First-principles data

Task: estimate the r²SCAN+rVV10 result for ZrCl4 adsorbed on amorphous Si$_{3}$N$_{4}$ with surface densities of 4.3 NH$_{2}$ and 4.3 NH per nm² (lateral cell area: 1.16 nm²) (remark: one patch of a glass that a learned potential made; the slab has a lower form).
Answer: minimum Zr(molecule)–N(surface) distance 2.34 Å, minimum Cl(molecule)–H(surface) distance 2.39 Å, percentage elongation of the most stretched Zr-Cl bond of the adsorbate 6 % and total Bader charge of the adsorbed molecule -0.21 e